Simulation summary

Pb2ZrTiO6 in I4mm, Br substituting for O (site 2 of 3), 1 in 18 | SevenNet-0 (machine-learned potential) | substitution energy E_sub: 2.76 eV
CdZnO2 in P3m1 | PBEsol | ΔE_f: -1.21 eV/atom
tungsten molybdenum oxide W3MoO12 in P4, no. 75 | PBE | calculated widest band gap in the vicinity of the Fermi level: 0.693 eV | calculated energy separation between the highest filled and lowest empty states: 0.693 eV
Pb6TeS2Se3 in Cm | PET-OMAD-S (machine-learned potential) | atomic volume: 28.8 Å3/atom
Zr2CN in P4/mmm, no. 123, (110) face, thickness t = 4.6 Å | LDA | DOS near E_F (about ±0.2 eV): 0.355 states/eV per atom
2H-tungsten ditelluride in P63/mmc, no. 194, neutral tungsten on the tellurium site, biaxially strained by -1.5% in the (0001) plane, cell of 24 atoms | rev-vdW-DF2 | calculated energy separation between the highest filled and lowest empty states: 0.000 eV
magnesium zinc sulfide Mg3ZnS4 in P-6m2, no. 187, indium atom occupying a zinc lattice site, 1 out of 4 | PBEsol | substitution energy E_sub: 0.89 eV
hafnium titanate in P21/m, no. 11, (010) face, thickness t = 5.5 Å | PBEsol | calculated bandgap: 3.62 eV [observed: HfTiO4 (orthorhombic, Pbcn): optical gap = 3.42 eV (nanostructure, nanocrystalline sputtered film, allowed indirect transition, optical transmission)]
BaSrO4 in Pmn21 | PBEsol | hole eff. mass (directional harmonic avg.): 2.250 m_0
hawleyite (cadmium sulfide), (110) face, thickness t = 6.2 Å | PBE | E_vac − E_VBM: 5.85 eV [observed: CdS (phase not stated): ionisation energy = 6.7 eV (single crystal, (110) face, 1x1 surface)]
WMoSeTe3 in C2/m, sheet, 2 layers | PW91 | electron effective mass m*: 1.18 m_0
copper disulfide in Pa-3, no. 205, (001) face, thickness t = 11.5 Å | LDA | average nearest-neighbor distance: 2.139 Å | geometric slab thickness excluding atomic radii: 9.675 Å | shortest nearest-neighbor distance: 2.030 Å